Q: What does HSE06 give for Gd3ScS in Pm-3m?
A: The lowest Γ-point phonon frequency excluding acoustic modes (imaginary reported as negative) is 63.93 cm-1.

Q: What does r2SCAN give for monoclinic LiZrAsO5 in C2/c, No. 15?
A: The lowest Γ-point phonon frequency excluding acoustic modes (imaginary reported as negative) is -136.8 cm-1, the average ε_∞ is 3.327 and the isotropically averaged refractive index n(λ → ∞) is 1.824.